r²SCAN gives CdBeS2 (Pna21) a largest linear electro-optic coefficient of 1.77 pm/V, a max. electro-optic FOM (n³r) of 22.2 pm/V and a maximum n³r/ε with ε along the applied field of 2.44 pm/V.